Calculated properties

## 3C-GeC
r2SCAN results
shear modulus (VRH average): 162.0 GPa
E$_{Hill}$: 378.3 GPa
relative energy E$_{rel}$ (reference: P3m1 structure): -1.42 meV per atom
Voigt-Reuss-Hill Poisson ratio ν$_{VRH}$: 0.167
Vickers hardness (empirical model): 24.47 GPa

## trigonal MgZnSSe in P3m1, trigonal, at 6 GPa
SevenNet-0 (machine-learned potential) results
volume: 21 Å3/atom

## AlP in F-43m, on the lattice of AlAs
PET-MAD-S 1.6 (machine-learned potential) results
polycrystalline longitudinal elastic wave velocity v$_l$: 7.264 km s⁻¹
polycrystalline transverse sound velocity: 4.554 km s⁻¹
Debye temperature Θ$_D$ from the average sound velocity: 525.6 K
observed: unstrained AlP (F-43m): Debye temperature = 687 K (300 K)

## L12 Ni$_3$Pt in Pm$\bar{3}$m, cubic
revTPSS results
remark: doubtful
⟨v$_F$⟩: 2.529 10⁵ m/s

## W3Mo in R-3m
r2SCAN results
cell parameter a: 8.961 Å
length of lattice vector c: 2.745 Å
ρ: 16.90 g/cm^3
average nearest-neighbor distance: 2.744 Å
smallest first-neighbour distance of tungsten: 2.744 Å
longest W bond length in the first coordination shell: 2.745 Å

## tetragonal Ti$_2$HfCN$_2$ in I4/mmm, tetragonal
RPBE results
remark: doubtful: it includes the strain energy of another functional's geometry
formation energy from the elements: -1.3 eV/atom

## orthorhombic Fe$_3$PtPdNi in Pmm2, orthorhombic
PBE results
magnetization M: 1.7 Bohr magnetons per atom

## TiBiFe2O6 in R3, +4.5% biaxial strain in the (0001) plane
revTPSS results
theoretical bandgap: 0.0 eV